DFT results

Crystal	Symmetry	Case	Functional	Result
wurtzite InSb	-	+0.5% biaxial strain in the (11-20) plane	MACE-MPA-0 (machine-learned potential)	E_strained − E_unstrained 0.384 meV/atom; avg. in-plane stress (+ = tension) 0.342 GPa
FH₄N phase I	-	-1% biaxial strain in the (0001) plane	PET-OMat-S (machine-learned potential)	E_strained − E_unstrained 0.200 meV/atom; avg. in-plane stress (+ = tension) -0.288 GPa
HfN₅Ti₄	R-3m, no. 166	-2% biaxial strain in the (0001) plane	GFN1-xTB (tight binding)	E_strained − E_unstrained 9.315 meV/atom; avg. in-plane stress (+ = tension) -9.225 GPa
CsF₆TiTl	P3m1, no. 156	-2% uniaxial strain along [11-20]	PET-OMat-S (machine-learned potential)	E_strained − E_unstrained 0.563 meV/atom; uniaxial normal stress (compression negative) -0.448 GPa